Simulation summary

At the r²SCAN+rVV10 level, TbTe(100) (Fm-3m) deposited on Nb3Si2(100) (P4/mbm) shows a work of separation of 1.80 J/m², a shortest distance across of 2.80 Å and a contact potential of -0.0828 eV.